VASP (PBEsol with hybrid band edges) run on GaAs (dopant: Be, doping density: 10^18.45/cm³, growth: 600 °C at anion share 1) finished: decimal logarithm of the hole number density per cubic centimetre = 18.43, log10 of the compensating charge density in cm⁻³ = 17.02, supersaturation Δμ = -0.302 eV
PBE-D3(BJ) run on SiO2 zeolite TON at 298 K and 8 bar finished: framework energy above the quartz analogue = 7.45 kJ/mol per T
r2SCAN+D4 run on YBi2O4I (P4/mmm, #123) finished: total magnetic moment per atom = 0.0 μ_B/atom
r2SCAN run on La2Pt2InGe2Sb (Immm, #71) finished: formation enthalpy = -1.0 eV per atom
r2SCAN run on Hf2Ga3 (Fdd2, #43) finished: shear modulus μ = 73 GPa, Young's modulus E = 185 GPa
the free ion's multiplets run on Ca2NdMg4Ge4 (Immm, #71) finished: μ_eff (free f ion, 300 K) = 3.7 Bohr magnetons
PBE run on CuAu3 (Pm-3m), (111) surface finished: work function Φ = 5.1 eV
Our DFT code (r2SCAN) run on BAs with a BP content of 15% and beryllium doping of 10^19.25 cm⁻³, for a growth temperature of 900 °C and an anion share of 0.15 finished: decimal logarithm of the hole number density per cubic centimetre = 19.25, acceptor energy level = 0.0503 eV, log₁₀ of the solute saturation concentration in cm⁻³ = 19.45, supersaturation Δμ = -0.0930 eV
r2SCAN+rVV10 run on BaTiO3 (P63/mmc), no spin finished: formation enthalpy = -3.5 eV per atom [experimental value: BaTiO3 (P4mm): formation enthalpy = -397.6 kcal/mol (298 K)]
r2SCAN+rVV10 run on TlScO2 (Pmmn, #59) finished: ρ_calc = 7.22 g/cm3, energy above the lowest-energy combination of other phases = 39 meV/atom, energy of cohesion = 5.73 eV per atom
r2SCAN run on BaNd2CoS5 (I4/mcm, #140) (remark: 4f moments left out; the magnetic order is undecided) finished: total magnetic moment per atom = 0.3 μ_B/atom
r2SCAN run on CsCl-type TmMg finished: ρ_calc = 6.11 g/cm3, N(E_F) = 1.12 per eV per atom
r2SCAN run on MnCu3Be4 (Im-3m, #229) finished: atomic volume = 10 A^3/atom
r2SCAN run on Pb2ZnF6 (P4_2/ncm, #138) finished: ρ_calc = 7.76 g/cm3, energy of cohesion = 3.95 eV per atom
Our DFT code (r2SCAN) run on 10^20.31 cm⁻³ B-doped Si after growth at 750 °C in 10^0 bar of hydrogen followed by an anneal at 500 °C (remark: an upper limit) finished: log10 of the compensating charge density in cm⁻³ = 12
HSE06 run on Na2(NO2)(NO3) (C2, #5) finished: theoretical E_g (direct) = 4.69 eV